(11-20) rhombohedral AlBiO3 surface, 5.4 Å film | GGA-PBEsol | nearest-neighbor distance averaged over all atoms 1.867 Å | extent of the slab's atomic coordinates along the surface normal 3.838 Å | shortest interatomic distance 1.755 Å
hafnium tantalum carbide HfTaC2 (R-3m), (11-20)-oriented surface, 8.0 Å film | r2SCAN meta-GGA | nearest-neighbor distance averaged over all atoms 2.166 Å | extent of the slab's atomic coordinates along the surface normal 6.343 Å | shortest interatomic distance 2.076 Å
hafnium zirconium vanadium telluride HfZrVTe6 (Cm), nanosheet, 1 layer | PBE+D3(BJ) | nearest-neighbor distance averaged over all atoms 2.803 Å | vertical height h between the lowest and highest atoms 3.694 Å | a 3.778 Å | b-axis length 19.63 Å
barium niobium manganese arsenide BaNbMnAs2 (I-4m2), (100)-oriented surface, 8.0 Å film | GGA-PBEsol | nearest-neighbor distance averaged over all atoms 2.651 Å | extent of the slab's atomic coordinates along the surface normal 6.128 Å | shortest interatomic distance 2.389 Å